Computed values

hexagonal Pd3Mo (space group P6_3/mmc, hexagonal) by PET-OMat-S (machine-learned potential) -> compression modulus 212 GPa
tetragonal GaNa3I4 (space group I4/mmm, tetragonal) by LDA -> compression modulus 22 GPa
tetragonal InZnAgZr (space group P4mm, tetragonal) by HSE06 -> compression modulus 93 GPa
hexagonal GaAl2NiSr2 (space group P-6m2, hexagonal) by MACE-MPA-0 (machine-learned potential) -> compression modulus 44 GPa
Cs3RbS2 (space group P-4m2) by PET-MAD-S 1.6 (machine-learned potential) -> compression modulus 16 GPa
monoclinic Cu2Lu2Sr2Se3S3 (space group Cm, monoclinic) by PBEsol -> compression modulus 59 GPa
RbLaF4 (space group P4/mmm) by PBEsol -> compression modulus 57 GPa
cubic ZnPtHfMg (space group F-43m, cubic) by MACE-MPA-0 (machine-learned potential) -> compression modulus 124 GPa
orthorhombic Ga3Zn2Mg (space group Cmmm, orthorhombic) by PBEsol -> compression modulus 63 GPa
monoclinic CoCu2SiS4 (space group Pc, monoclinic) by PBEsol (remark: not the ground state) -> compression modulus 93 GPa
In4AlPBi4 (space group I-4m2) by PBEsol -> compression modulus 41 GPa
trigonal KCsSbF6 (space group P3m1, trigonal) by HSE06 -> compression modulus 18 GPa
PdCuPO (space group P4/nmm) by PBEsol -> compression modulus 116 GPa
rhombohedral W6Ta (space group R-3m, rhombohedral) by EAM (force field) -> compression modulus 291 GPa
monoclinic NbScO4 (space group C2/m, monoclinic) by r2SCAN -> compression modulus 166 GPa
hexagonal Sn2Rh3Ba (space group P6/mmm, hexagonal) by PBEsol -> compression modulus 118 GPa
trigonal VW3NbC5 (space group P3m1, trigonal) by PET-OMat-S (machine-learned potential) -> compression modulus 334 GPa
cubic ZnCaGe (space group F-43m, cubic) by HSE06 -> compression modulus 52 GPa
BaRhSiO6 (space group P312) by HSE06 -> compression modulus 114 GPa
orthorhombic CuRu (space group Pmma, orthorhombic) by HSE12 -> compression modulus 199 GPa
tetragonal Zn2MgSSe2 (space group I-4m2, tetragonal) by BEEF-vdW -> compression modulus 54 GPa
tetragonal MoCs2Cl4Br2 (space group I4/mmm, tetragonal) by PET-OMat-S (machine-learned potential) -> compression modulus 8 GPa
rhombohedral Pd3Ca2Si (space group R-3m, rhombohedral) by PET-OMat-S (machine-learned potential) -> compression modulus 90 GPa
K2PbBr4 (space group C2/m) by PBEsol -> compression modulus 14 GPa
Ca3In3S3I2Cl (space group Cm) by rVV10 -> compression modulus 23 GPa
rhombohedral IrNi3Ta2 (space group R-3m, rhombohedral) by PBEsol -> compression modulus 271 GPa
trigonal SnNb2Se6 (space group P-3m1, trigonal) by rVV10 -> compression modulus 40 GPa
Na2SnCd2Te4 (space group C2/m) by PBEsol -> compression modulus 21 GPa
triclinic Hg2I4BrCl (space group P1, triclinic) by PET-MAD-S 1.6+D3(BJ) (machine-learned potential) -> compression modulus 10 GPa
Ni6FeSb (space group Cmmm) by PET-OMat-S (machine-learned potential) -> compression modulus 173 GPa
monoclinic MgGeO3 (space group C2/m, monoclinic) by PBEsol -> compression modulus 127 GPa [observed: MgGeO3 (ilmenite, R-3): bulk modulus = 195 GPa (diamond-anvil powder XRD)]
rhombohedral ZrHfGeP (space group R3m, rhombohedral) by PBEsol -> compression modulus 131 GPa